Relaxed structures from a DFT study of interstitial H near the interface of Al2O3 on In-terminated InP(001)

They can include metastable forms and reference structures, such as a clean host or a free molecule. Learned potentials proposed many of the starting structures, and made any amorphous part.

A periodic cell (Al116H5In112O196P96, net moment 1 μB), relaxed in HSE06:
525
Lattice="11.8136 11.8136 0 -11.8136 11.8136 0 0.3338 0.4991 31.6408" pbc="T T T"
In -5.382 5.712 0.011
In -5.386 17.522 0.011
In -2.835 3.063 0.148
O -3.947 10.818 0.103
O 7.862 10.819 0.1
In -11.303 11.945 0.074
In 0.512 11.944 0.072
In -2.836 14.873 0.149
In 2.743 3.317 0.234
In -0.323 6.309 0.17
In 2.747 15.133 0.226
In -0.321 18.121 0.167
In -5.744 11.84 0.433
In 6.065 11.845 0.424
In -2.898 9.22 0.895
In 8.913 9.22 0.888
In -8.879 9.092 0.981
In 2.932 9.09 0.979
P 4.515 4.743 1.567
P 4.517 16.557 1.562
P -1.528 4.651 1.696
P -4.398 13.582 1.704
P 7.409 13.586 1.693
P -1.526 16.463 1.693
P 1.54 1.711 1.823
P 1.359 7.419 1.843
P -4.497 7.478 1.775
P 7.316 7.478 1.77
P 1.545 13.525 1.816
P 1.361 19.231 1.839
P -1.181 10.764 1.859
P 10.629 10.765 1.855
P -7.267 10.631 2.043
P 4.543 10.637 2.031
In -5.912 15.08 3.148
In 5.899 15.079 3.146
In 0.006 3.199 3.183
In 3.058 6.075 3.218
In -2.848 12.113 3.204
In 8.954 12.115 3.19
In 0.01 15.011 3.176
In 3.06 17.885 3.213
In -2.964 6.09 3.258
In 5.976 8.997 3.35
In 0.043 9.11 3.316
In -2.963 17.904 3.251
In 0.041 20.921 3.308
In -5.836 8.987 3.364
In -8.843 12.14 3.384
In 2.974 12.143 3.38
P -1.468 1.779 4.726
P -4.433 4.638 4.738
P 1.542 4.623 4.688
P -1.453 7.582 4.718
P -4.316 10.569 4.688
P 7.495 10.571 4.681
P -7.28 13.591 4.744
P -1.44 13.587 4.739
P 4.534 13.591 4.744
P 1.541 16.436 4.682
P -4.43 16.456 4.736
P -1.455 19.396 4.714
P -7.391 7.578 4.774
P 4.416 7.604 4.762
P -10.271 10.558 4.787
P 1.549 10.563 4.789
In -0.002 0.253 6.159
In -2.932 3.204 6.227
In 3.004 3.19 6.22
In -5.871 6.123 6.224
In 0.073 6.125 6.168
In 5.942 6.154 6.196
In -2.888 9.088 6.202
In 8.921 9.091 6.197
In -5.821 12.042 6.168
In 5.996 12.04 6.17
In 0.031 12.068 6.19
In -2.92 15.019 6.215
In 3.002 15.006 6.214
In 0.07 17.938 6.161
In -8.816 9.086 6.254
In 3.001 9.102 6.268
P 1.488 1.693 7.644
P -1.417 4.672 7.674
P 4.484 4.692 7.67
P -4.383 7.62 7.672
P 1.516 7.601 7.694
P 7.428 7.628 7.672
P -7.294 10.56 7.672
P -1.42 10.57 7.674
P 4.508 10.589 7.685
P 10.382 10.572 7.672
P -4.353 13.498 7.686
P 1.525 13.524 7.68
P 7.434 13.513 7.697
P -1.418 16.489 7.671
P 4.467 16.473 7.702
P 1.51 19.414 7.691
In -2.89 6.155 9.143
In -8.884 11.956 9.083
In -5.77 15.064 9.098
In -2.886 17.977 9.139
In 0.024 20.896 9.149
In 0.051 3.184 9.155
In 3.002 6.132 9.169
In -5.841 9.086 9.172
In 0.04 9.091 9.154
In 5.961 9.097 9.164
In -2.883 12.026 9.174
In 8.917 12.039 9.165
In 3.006 12.051 9.155
In 0.047 15.001 9.153
In 5.956 15 9.163
In 2.998 17.951 9.165
H -8.5 14.669 9.478
P -7.661 13.841 10.328
P -1.417 1.705 10.641
P -4.37 4.681 10.621
P -1.435 7.628 10.642
P 4.491 7.6 10.637
P -4.375 10.565 10.641
P 1.508 10.579 10.626
P 7.44 10.564 10.643
P -1.41 13.516 10.643
P 4.472 13.534 10.636
P -4.345 16.504 10.637
P 1.504 16.496 10.636
P 4.492 19.408 10.638
P 1.489 22.365 10.64
P 1.47 4.717 10.651
P -1.425 19.426 10.65
In -2.883 3.217 12.089
In -5.826 6.144 12.135
In 5.981 6.147 12.132
In -2.915 9.086 12.116
In 2.965 9.063 12.061
In 8.903 9.078 12.117
In 0.046 12.038 12.15
In 11.851 12.044 12.145
In -5.855 12.126 12.056
In 5.979 12.077 12.095
In -2.867 15.022 12.103
In 2.984 15.021 12.089
In 0.048 17.957 12.148
In 2.973 20.866 12.071
In 2.908 3.28 12.185
In 0.018 6.172 12.15
P 4.461 10.546 13.47
P -7.355 10.557 13.458
P 1.479 1.763 13.619
P -1.426 4.654 13.628
P 4.494 4.665 13.605
P -4.328 7.591 13.639
P 1.512 7.645 13.626
P 7.489 7.582 13.64
P -1.468 10.557 13.611
P 10.347 10.554 13.61
P -4.347 13.586 13.57
P 1.5 13.59 13.587
P 7.456 13.58 13.559
P -1.41 16.465 13.631
P 4.481 16.466 13.575
P 1.515 19.449 13.625
In -8.777 12.048 14.919
In 3.031 12.059 14.91
In -5.841 9.179 14.952
In 5.98 9.169 14.958
In 3.002 17.926 15.043
In 2.996 6.128 15.055
In -0.049 9.044 15.114
In -2.903 12.109 15.063
In 8.903 12.104 15.054
In -5.857 14.985 15.079
In 5.941 14.99 15.064
In -0.046 20.852 15.112
In 0.007 3.204 15.178
In -2.868 6.083 15.168
In 0.028 15.008 15.168
In -2.858 17.892 15.167
P 4.603 7.591 16.44
P 1.404 10.75 16.377
P 4.641 13.284 16.448
P 4.602 19.399 16.431
P 1.401 22.558 16.38
P -4.55 10.773 16.457
P 7.266 10.768 16.459
P -7.174 13.285 16.452
P 1.556 4.698 16.592
P -1.413 13.467 16.647
P 10.382 13.467 16.643
P -4.383 16.397 16.638
P 7.418 16.395 16.632
P 1.563 16.508 16.591
P -1.325 7.458 16.728
P -1.321 19.27 16.729
In 2.954 9.115 17.442
In 2.953 20.92 17.44
In -3.019 9.114 17.526
In 8.801 9.114 17.529
In -8.779 14.742 17.655
In 3.04 14.741 17.657
In -5.512 6.432 17.963
In 6.31 6.432 17.964
In 0.299 0.448 18.167
In 0.309 12.262 18.174
In -2.99 14.788 18.159
In 8.809 14.79 18.157
O 1.481 7.947 18.361
O 1.48 19.756 18.362
In 0.467 6.163 18.46
In -5.779 12.152 18.461
In 6.032 12.152 18.461
In 0.472 17.971 18.459
O -4.535 8.105 18.591
O 7.283 8.106 18.592
O 1.485 2.032 18.773
O 1.495 13.844 18.781
O -4.062 13.21 19.146
O 7.749 13.208 19.146
O -7.407 15.118 19.159
O 4.411 15.117 19.162
H -2.24 4.037 19.286
O -9.13 10.119 19.302
O 2.68 10.124 19.305
O -3.199 10.218 19.348
O 8.615 10.22 19.348
H -2.232 15.846 19.294
O 3.335 5.969 19.677
Al 1.304 8.991 19.749
O 3.337 17.782 19.679
Al 1.305 20.803 19.748
O -6.185 10.249 19.809
O 5.627 10.248 19.808
O -7.51 12.48 19.756
O 4.305 12.48 19.756
O 0.658 4.586 19.905
Al -4.688 9.283 19.915
Al 7.126 9.285 19.916
O 0.66 16.399 19.907
Al 4.556 4.806 20.006
O -0.396 9.341 20.008
Al 4.558 16.619 20.008
O -5.785 17.627 19.959
O 6.03 17.627 19.959
O -0.395 21.155 20.009
O -0.312 11.786 20.084
O 11.499 11.788 20.079
Al 1.088 2.911 20.237
Al 1.091 14.724 20.241
Al -1.734 10.642 20.324
Al 10.08 10.642 20.325
Al -7.85 10.83 20.322
Al 3.964 10.831 20.324
O -0.124 6.93 20.618
O -0.123 18.744 20.619
Al -7.467 14.03 20.746
Al 4.348 14.03 20.748
O -0.435 2.456 21.008
Al -3.886 13.222 20.959
Al 7.927 13.221 20.959
O -0.434 14.269 21.009
O 2.236 8.309 21.1
O -5.598 13.981 21.125
O 6.216 13.981 21.127
O 2.237 20.122 21.101
O 2.559 2.917 21.227
Al 3.039 6.783 21.151
O 2.561 14.731 21.232
Al 3.04 18.596 21.152
O -2.323 12.249 21.333
O 9.491 12.249 21.333
Al 0.392 5.481 21.392
O -4.693 8.215 21.377
O 7.121 8.216 21.377
Al 0.392 17.296 21.394
Al -5.655 6.697 21.532
Al 6.157 6.698 21.532
Al -0.876 8.324 21.498
Al -0.875 20.138 21.498
O -2.28 9.523 21.596
O -7.102 15.811 21.59
O 4.713 15.811 21.592
O -2.28 21.336 21.595
O -3.317 14.859 21.697
O 8.497 14.859 21.697
Al -0.477 12.598 21.793
Al 11.337 12.598 21.792
O -8.665 10.633 21.982
O 3.149 10.632 21.983
Al -1.592 3.24 22.136
O 2.056 5.626 22.134
O 4.497 6.884 22.136
O -4.546 11.95 22.142
O 7.268 11.949 22.142
Al -1.592 15.054 22.135
Al -5.158 15.471 22.125
Al 6.657 15.472 22.127
O 2.057 17.441 22.136
O 4.498 18.698 22.137
O -7.574 12.965 22.342
O 4.24 12.963 22.342
O -0.939 4.873 22.402
O -0.939 16.687 22.402
O -10.611 12.702 22.547
O 1.203 12.702 22.548
O -4.938 17.238 22.547
O 6.877 17.238 22.548
Al 3.018 4.059 22.592
O -1.987 7.372 22.631
Al 2.126 9.239 22.623
Al 3.019 15.873 22.594
O -1.987 19.185 22.631
Al 2.127 21.053 22.623
Al -3.379 8.552 22.674
Al 8.435 8.551 22.674
O 0.309 9.034 22.681
O 0.309 20.848 22.682
Al -5.9 12.871 22.813
Al 5.915 12.871 22.813
Al -2.899 11.508 23.008
Al 8.915 11.508 23.008
Al -8.997 12.116 22.994
Al 2.817 12.117 22.995
O -1.003 11.444 23.196
O 10.811 11.444 23.195
O -0.885 2.286 23.452
O -0.885 14.099 23.451
O -5.358 14.472 23.571
O 6.457 14.472 23.572
Al -1.62 6.009 23.652
Al -1.62 17.823 23.652
O 1.566 3.705 23.767
O 2.851 8.085 23.781
O -3.311 9.967 23.848
O 8.504 9.967 23.848
O 1.566 15.519 23.767
O 2.852 19.899 23.781
O 4.099 4.732 23.872
O 4.1 16.546 23.874
Al 0.983 2.02 23.954
Al 3.778 6.545 23.974
O -4.248 7.695 24.021
O 7.566 7.695 24.02
Al -0.079 10.205 23.972
Al 0.983 13.835 23.953
Al 3.778 18.359 23.975
Al -0.079 22.019 23.972
Al -4.64 6.006 24.246
O 1.751 10.313 24.227
O -3.036 12.91 24.16
O 8.779 12.909 24.16
Al -4.642 17.82 24.246
O 1.751 22.127 24.227
O -2.939 5.187 24.451
O -9.071 13.02 24.543
O 2.743 13.021 24.543
O -2.94 17.001 24.451
O -0.147 6.342 24.599
O -5.713 12.235 24.587
O 6.102 12.235 24.587
O -0.147 18.157 24.598
Al -4.538 13.538 24.797
Al 7.277 13.537 24.797
Al 1.133 5.088 24.866
O 5.272 6.834 24.861
Al 1.133 16.902 24.866
O 5.272 18.647 24.863
Al -1.583 13.453 25.111
Al 10.231 13.454 25.112
Al 2.362 8.954 25.243
Al 2.362 20.768 25.243
Al -3.678 8.951 25.285
Al 8.136 8.951 25.285
O 0.203 1.423 25.417
O 2.567 5.939 25.383
O -0.853 9.559 25.412
O 0.202 13.236 25.416
Al -6.831 16.357 25.389
Al 4.984 16.36 25.391
O -5.091 16.565 25.415
O 6.724 16.566 25.416
O 2.567 17.753 25.383
O -0.853 21.373 25.412
O -5.489 9.565 25.591
O 6.325 9.565 25.591
O -2.407 7.585 25.755
O -2.407 19.399 25.754
Al -3.358 4.129 25.906
Al -0.491 7.757 25.872
Al -3.359 15.942 25.906
Al -0.491 19.571 25.872
O -1.658 3.322 25.987
O -1.659 15.134 25.985
Al -6.44 8.16 26.052
Al 5.374 8.159 26.052
Al -5.769 11.242 26.064
Al 6.044 11.242 26.062
Al -8.166 13.201 26.062
Al 3.648 13.203 26.061
O -7.254 14.771 26.132
O 4.559 14.773 26.133
O -4.039 14.306 26.239
O 7.776 14.306 26.239
O 1.208 8.306 26.376
O 3.694 8.742 26.355
O 1.208 20.12 26.376
O 3.693 20.556 26.356
O 0.996 4.279 26.453
O -2.124 12.281 26.501
O 9.69 12.282 26.502
O 0.995 16.093 26.452
O -7.278 11.817 26.748
O 4.535 11.818 26.746
O -3.255 9.722 26.888
O 8.559 9.722 26.888
Al -1.579 10.518 26.882
Al 10.236 10.519 26.882
Al 0.713 0.975 27
O 4.46 5.318 27.009
Al 0.712 12.788 26.999
O 4.46 17.133 27.011
Al 2.58 5.082 27.139
Al 2.579 16.896 27.139
Al -0.44 3.591 27.246
O -0.754 6.536 27.204
Al -2.518 6.644 27.238
O -5.285 7.454 27.25
O 6.529 7.453 27.248
O 0.214 11.175 27.241
Al -0.441 15.404 27.245
O -0.754 18.349 27.202
Al -2.518 18.457 27.237
O 0.215 22.989 27.241
O -9.46 13.246 27.309
O 2.353 13.245 27.307
O -3.208 5.053 27.443
O -4.913 12.087 27.415
O 6.9 12.088 27.413
O -3.208 16.866 27.443
Al -3.427 13.108 27.597
Al 8.387 13.108 27.597
Al 2.567 8.082 27.741
Al 2.567 19.896 27.742
Al -7.041 15.456 27.89
Al 4.772 15.457 27.892
O -0.306 13.81 28.05
O -0.305 1.997 28.051
O 1.899 6.423 28.107
O 1.898 18.237 28.106
Al -4.173 8.862 28.249
Al 7.642 8.862 28.248
Al 5.521 6.323 28.263
Al 5.521 18.138 28.265
O 3.035 3.79 28.365
O -1.023 9.428 28.418
O 3.032 15.603 28.363
O -1.022 21.242 28.417
O 4.128 7.545 28.531
Al -6.457 12.176 28.535
Al 5.355 12.177 28.532
O 4.127 19.36 28.534
Al 0.247 6.134 28.56
O -5.734 9.681 28.637
O 6.08 9.678 28.637
O -6.962 13.891 28.63
O 4.85 13.892 28.63
O -5.692 16.44 28.64
O 6.12 16.441 28.642
Al 0.246 17.946 28.558
O -2.994 7.477 28.66
O -2.994 19.29 28.659
O -0.163 4.431 28.823
O 1.977 9.527 28.844
Al 0.385 10.369 28.771
O -3.29 14.5 28.754
O 8.522 14.501 28.755
O -0.164 16.244 28.822
O 1.977 21.341 28.846
Al 0.386 22.183 28.771
Al -8.78 13.736 28.937
Al 3.033 13.736 28.935
Al -3.967 16.073 28.912
Al 7.846 16.074 28.912
O -2.628 12.142 29.051
O 9.186 12.143 29.051
O -8.15 11.947 29.333
O 3.663 11.946 29.331
Al -1.171 13.038 29.423
Al 10.644 13.038 29.423
Al 5.151 8.548 29.562
Al -6.662 8.55 29.563
Al -1.82 8.403 29.671
Al -1.818 20.216 29.67
O -0.352 7.112 29.814
O 8.468 9.55 29.75
O -3.348 9.55 29.75
O -0.352 18.924 29.812
O -5.735 7.082 29.941
O 6.077 7.079 29.94
O -0.039 11.712 29.903
O -0.038 23.526 29.904
Al -8.81 10.503 29.959
Al 3.004 10.502 29.957
Al -3.801 11.209 29.984
Al 8.012 11.209 29.982
O -5.394 12.036 30.025
O 6.419 12.037 30.019
O 1.713 2.148 30.145
O 1.712 13.96 30.142
Al 0.55 3.493 30.178
Al 0.549 15.306 30.176
O -3.725 4.831 30.626
O -3.728 16.64 30.627
O -0.93 2.495 30.725
O -7.666 9.37 30.704
O 4.146 9.368 30.702
O -0.93 14.307 30.725
H 4.257 14.861 30.842
H -7.559 14.846 30.86
O 1.266 4.731 31.206
O 1.267 16.544 31.202
O -1.46 8.439 31.425
O -9.709 10.839 31.424
O 2.103 10.836 31.421
O -1.455 20.254 31.423
